Simulation summary

Sc2InGaO6 (R3)
functional: DFT-PBEsol
calculated band-gap energy: 3.30 eV

ordered Sn$_{0.25}$Ge$_{0.75}$ (P3m1, no. 156), (11-20) plane strained biaxially by +0.5%
functional: DFT (LDA)
calculated band-gap energy: 0.00 eV

ZrSiC$_2$ (P6$_3$mc, no. 186)
functional: DFT-PBEsol
calculated band-gap energy: 0.64 eV

CaCO$_3$ (Pnma, no. 62), (010) plane strained biaxially by +2%
functional: DFT-r2SCAN
calculated band-gap energy: 5.28 eV